Calculated properties

Hf3Ni in P4/mmm | r2SCAN meta-GGA (remark: doubtful: differences from other cells or methods may come from unequal k-meshes, smearings or other settings) | ρ(300 K): 62.3 uOhm cm